At the ωB97X-D3(BJ) level, gaseous SnMe3(OCH2CF3)⁻ (doublet, anion of: trimethyl(2,2,2-trifluoroethoxo)tin) (remark: the ion is at best metastable) shows a highest spin population of a single coordinated methyl group from Hirshfeld analysis of 0.21 and a Hirshfeld spin population on the 2,2,2-trifluoroethoxo ligand of 0.17.
According to PBEsol on HSE06 geometries, the P_Si-O_i complex in β-silicon nitride (charge 0, spin 1/2, about Cs symmetry, nucleus: P with 1 O at 1.49 Å and 3 N at 1.66 to 1.69 Å, part of the defect, 3.0 Å from the atom with the most spin) (remark: the isotropic part lacks core polarization; in a test radical the isotropic part was over 25% off the all-electron value) has a ³¹P isotropic hyperfine interaction a_iso of -1.00 MHz and an anisotropic part of the ³¹P hyperfine tensor, (A∥ − a_iso)/2 of 0.73 MHz.
At the r2SCAN+rVV10 level, wurtzite Al0.75Sc0.25N with La on 4.17% of the cation sites (stress-free, one quasi-random Al34Sc12La2N48 cell, single domain) shows a clamped-ion piezoelectric coefficient e33 of -0.55 C m⁻², an ion-relaxation contribution to e33 of 2.60 C m⁻² and a clamped-ion elastic constant C33 of 379 GPa.
According to r²SCAN, an O atom (bonded to 3 In and 1 Ga; 2.89 Å from the defect) at an O vacancy holding one H (charge -1; as H on metal; the missing O was bonded to 2 In, 1 Ga and 1 Zn; nearest metals Ga at 1.8 Å, Zn at 1.9 Å, In at 2.3 Å, In at 3.5 Å and In at 3.6 Å) in amorphous InGaZnO4 (cooled at 270 K/ps) (remark: not checked against measurements; a learned potential made the glass; metals trap two of the electrons, and in HSE06 such forms are almost never as stable as charge +1; includes a lasting rearrangement of the glass; without the cell's charged background, about 0.2 eV higher per unit of positive charge; with the core hole its sign may differ) has an O 1s binding energy shift without final-state effects, relative to the O average in the defect-free film of -0.04 eV and an initial-state ΔBE(O 1s) vs. the same atom without the defect of 0.01 eV.